Calculated properties

According to r2SCAN+rVV10 on rescaled r2SCAN geometries, TaN (P-62m) has an enthalpy of formation of -1.40 eV per atom. Experiment gives TaN (phase not stated) a formation enthalpy of -252.4 kJ/mol (298 K).
According to DFT (r2SCAN), an O atom (bonded to 3 In and 1 Zn; 2.41 Å from the defect) at interstitial H (charge -1; as H on metal; nearest metals Zn at 1.6 Å, Zn at 1.8 Å, In at 2.7 Å, In at 2.7 Å and Zn at 3.2 Å) in amorphous InGaZnO4 (remark: not checked against measurements; a learned potential made the glass; usually not the lowest form at this charge; includes a lasting rearrangement of the glass; without the cell's charged background, about 0.2 eV higher per unit of positive charge; with the core hole its sign may differ) has an O 1s binding energy shift without final-state effects, relative to the O average in the defect-free film of 0.01 eV and an initial-state ΔBE(O 1s) vs. the same atom without the defect of -0.28 eV.